Simulation summary

1. Fe2RuIr8 in C2/m, No. 12: PBEsol (remark: not the ground state) net spin moment 0.41 μ_B/atom
2. MoCo3Ni4 in I4/mmm: HSE06 net spin moment 1.03 μ_B/atom
3. HfMn2P2, slab model of the (100) surface, about 8 Å thick (on the ordered crystal's own axes), with Fe for the outermost Mn: PBEsol net spin moment 0.08 μ_B/atom
4. Ti3Ir2CoIn2Al in Amm2, No. 38: LDA net spin moment 0.03 μ_B/atom
5. FePtCu2(110) surface in P4mm, No. 99, 5.7 Å film: r²SCAN net spin moment 0.87 μ_B/atom
6. AgSnMnTe3, (001) film, about 9 Å thick (on the ordered crystal's own axes): WC net spin moment 0.67 μ_B/atom
7. HfVO4(100) surface in C2/m, No. 12, 6.0 Å film: HSE06 net spin moment 0.17 μ_B/atom
8. ScCr2Ga4(101) surface in I4/mmm, No. 139, 7.8 Å film: SOGGA (remark: doubtful) net spin moment 0.07 μ_B/atom
9. Ti2CrRh(110) surface in P4/mmm, No. 123, 10.6 Å film: LDA net spin moment 0.20 μ_B/atom
10. FeRh5Ga4 in P4/mmm, (110) surface, 8.4 Å film: AM05 net spin moment 0.42 μ_B/atom
11. CoPt2Ni in Pmm2, No. 25: r2SCAN+rVV10 net spin moment 0.92 μ_B/atom
12. MnRhCoGa(110) surface in F-43m, No. 216, 8.2 Å film: PBEsol net spin moment 1.07 μ_B/atom